DFT results

compound  space group  theory  product of resistivity and electron mean free path along the least favourable axis [×10⁻¹⁶ Ω m²]
Ca4Mg3Au  P4/mmm, No. 123  r2SCAN  15.2
Dy2Zn17  R-3m, No. 166  r2SCAN  20.0
BaAuIn2Si  I4mm, No. 107  r2SCAN  43.0
Sr2Pd3Ga4Si  P-4m2, No. 115  r2SCAN  55.3